Calculated properties

a single W adatom on Ta(110) with Pd in a quarter of its top layer
functional: transition-state theory on RPBE with r2SCAN+rVV10's prefactor
remark: not checked against measurements; the added element's arrangement is assumed; the prefactor is assumed, and may be tenfold off
per-path rate constant for adatom exchange with a surface atom at 25 °C: 0.0015 s⁻¹
per-path rate constant for adatom exchange with a surface atom at 100 °C: 1.9 s⁻¹
per-path rate constant for adatom exchange with a surface atom at 250 °C: 6400 s⁻¹
per-path rate constant for adatom exchange with a surface atom at 400 °C: 570000 s⁻¹

α-cristobalite SiO2(101) with 4.9 single silanols per nm², reaction O-VO(OiPr)2* + H → O-VO(OiPr)* + iPrOH (ligand's removal by a hydrogen atom; following O-H* + VO(OiPr)3 → O-VO(OiPr)2* + iPrOH; the grafted V is bonded to one O of the surface), 1.63 nm² cell
functional: transition-state theory on rev-vdW-DF2//r2SCAN+rVV10
remark: not checked against measurements
lg(r/s⁻¹) per free surface site, gas → TS, 1 Torr, 100 °C: 4.2
lg(r/s⁻¹) per free surface site, gas → TS, 1 Torr, 200 °C: 4.4
lg(r/s⁻¹) per free surface site, gas → TS, 1 Torr, 300 °C: 4.6
lg(r/s⁻¹) per free surface site, gas → TS, 1 Torr, 400 °C: 4.7